Computed values

Crystal	Symmetry	System	Method	Remark	Total magnetic moment per atom [Bohr magnetons per atom]
SrBiFeNbO6	R3, No. 146	-0.75% biaxial strain parallel to (0001)	HSE06	-	0.40
MgPbMn2Te4	R3m	-	LDA	not the ground state	1.25
AlVNb2O8	Cm, No. 8	AFM stacking of FM (110) layers	HSE06	-	0.00
GdSn3	P4/mmm, No. 123	ε_[110] = -1%, uniaxial	MS0	-	0.00